Calculated properties

Calculations on the band of the skeletal bend at C bonded to Ni and O (mixed with the skeletal bend at Ni bonded to three C and three Ru; 2 modes per cell) at the reacting site after the step Ni(CO)4 → Ni(CO)3* + CO* on bare ruthenium (0001) substrate (1.0 nm² per periodic cell) with r²SCAN+rVV10 (remark: such values missed their lab check in r2SCAN+rVV10; the product may have lower forms) yield a harmonic vibrational frequency of the band's lowest mode of 364 cm^-1 and a maximum harmonic wavenumber among the band's modes of 376 cm^-1.
With r²SCAN+rVV10, we obtain for the band of the rock of CH3 bonded to C (mixed with the C-C stretch of CH3 bonded to C; rock of CH2 bonded to C and N; the 2nd highest in wavenumber of 7 such; 6 modes per cell) at the reacting site after the step O-H* + Hf(NEt2)4 → O-Hf(NEt2)3* + HNEt2 on α-cristobalite SiO2(101) with 4.9 single silanols per nm² (1.6 nm² cell) (remark: such values missed their lab check in r2SCAN+rVV10; the product may have lower forms) a harmonic vibrational frequency of the band's lowest mode of 1077 cm^-1 and a maximum harmonic wavenumber among the band's modes of 1124 cm^-1.
Calculations on the band of the umbrella of CH3 bonded to In (2 modes per cell) at the reacting site after the step InMe3 → InMe2* + Me* on bare rhodium (111) substrate (1.0 nm² per periodic cell) with r²SCAN+rVV10 (remark: such values missed their lab check in r2SCAN+rVV10; the product may have lower forms) yield a harmonic vibrational frequency of the band's lowest mode of 1114 cm^-1 and a maximum harmonic wavenumber among the band's modes of 1122 cm^-1.
With r²SCAN+rVV10, we obtain for the band of the symmetric C-H stretch of CH3 bonded to N (the lower in wavenumber of 2 such; 2 modes per cell) at the reacting site after the step SiMe2(NMe2)2 → SiMe2(NMe2)* + NMe2* on m-HfO₂(1̄11) surface without adsorbates (1.3 nm² per periodic cell) (remark: such values missed their lab check in r2SCAN+rVV10; the product may have lower forms) a harmonic vibrational frequency of the band's lowest mode of 2893 cm^-1, a maximum harmonic wavenumber among the band's modes of 2908 cm^-1, a vibrational wavenumber (harmonic, probing field normal to the surface) of 2906 cm^-1 and a harmonic frequency ω as probed by a surface-parallel IR field of 2901 cm^-1.
With r²SCAN+rVV10, we obtain for the band of the rock of CH3 bonded to N (mixed with the antisymmetric N-C stretch of CH3 bonded to N; the 3rd highest in wavenumber of 3 such; 2 modes per cell) at the reacting site after the step Si-H* + Mo(NtBu)2(NMe2)2 → Si-Mo(NtBu)2(NMe2)* + HNMe2 on dimerized Si(100) slab (2×1 reconstruction, one terminal H per dimer atom) (1.2 nm² per periodic cell) (remark: the product may have lower forms) a harmonic vibrational frequency of the band's lowest mode of 1054 cm^-1 and a maximum harmonic wavenumber among the band's modes of 1088 cm^-1.
Calculations on the band of the rock of NH2 bonded to Si (2 modes per cell) at the reacting site before the step N-H* + SiMe3(NMe2) → N-SiMe3* + HNMe2 on β-Si₃N₄(101̄0) covered with NH₂ (4.5 nm⁻²) and NH (4.5 nm⁻²) (1.3 nm² per periodic cell) with r²SCAN+rVV10 (remark: such values missed their lab check in r2SCAN+rVV10) yield a harmonic vibrational frequency of the band's lowest mode of 927 cm^-1 and a maximum harmonic wavenumber among the band's modes of 933 cm^-1.
With r²SCAN+rVV10, we obtain for the band of the symmetric C-H stretch of CH3 bonded to Si (2 modes per cell) at the reacting site before the step O-H* + O-SiMe2(NMe2)* → (O)2SiMe2* + HNMe2 (earlier: SiMe2(NMe2)2 binds at O-H and loses NMe2 as HNMe2) on InGaZnO₄ (amorphous, surface OH: 6.9 nm⁻²) (1.2 nm² per periodic cell) (remark: such values missed their lab check in r2SCAN+rVV10; one small patch, and a learned potential made the glass) a harmonic vibrational frequency of the band's lowest mode of 2998 cm^-1 and a maximum harmonic wavenumber among the band's modes of 3009 cm^-1.
With r²SCAN+rVV10, we obtain for the band of the Si-O stretch of OH bonded to Si (the lower in wavenumber of 2 such; 8 modes per cell) at the reacting site before the step O-H* + MoO2Cl2 → O-MoO2Cl* + HCl on 4H-SiC(0001) slab with one OH adsorbed on every first-layer Si atom (1.0 nm² per periodic cell) (remark: an idealized termination) a harmonic vibrational frequency of the band's lowest mode of 840 cm^-1 and a maximum harmonic wavenumber among the band's modes of 866 cm^-1.